First-principles data

monoclinic Ba2Ta2O7 (C2/m), neutral V_Ta center, 33-atom supercell / optPBE-vdW / total magnetic moment per cell 1 μ_B / highest spin magnetic moment among all atomic sites 0.361 μ_B
cubic GaSb, Ag_Ga center, with 12.5% silver / r²SCAN+D3(BJ) (remark: doubtful) / total magnetic moment per cell 0.344 μ_B / highest spin magnetic moment among all atomic sites 0.036 μ_B
Li3TaO4 (C2/m), neutral O vacancy (next to 5 Li and 1 Ta), 48-atom cell / mBEEF / total magnetic moment per cell 2 μ_B / highest spin magnetic moment among all atomic sites 0.362 μ_B
monoclinic MgMnF4 (P21/c), Br_F center (next to 1 Mg and 2 Mn), on 1 of 24 sublattice sites / r²SCAN+rVV10 / total magnetic moment per cell 0.000 μ_B / highest spin magnetic moment among all atomic sites 4.455 μ_B
tetragonal Be2SSe (P-4m2), As_S center, with 6.25% arsenic / r²SCAN+D3(BJ) / total magnetic moment per cell 1 μ_B / highest spin magnetic moment among all atomic sites 0.266 μ_B
rhombohedral Cs3Li3As2 (R-3m), Sn_As center, on 1 of 8 sublattice sites / DFT (r2SCAN) / total magnetic moment per cell 1 μ_B / highest spin magnetic moment among all atomic sites 0.189 μ_B
rhombohedral BaSrSe2O8 (R-3), N_O center (4-fold site), with 3.12% nitrogen / DFT-PBEsol / total magnetic moment per cell 1 μ_B / highest spin magnetic moment among all atomic sites 0.573 μ_B
La2Co3RuGe4 (C222), Rh substituting for Co (site 2 of 3), 1 in 9 / DFT (r2SCAN) (remark: doubtful) / total magnetic moment per cell 3.818 μ_B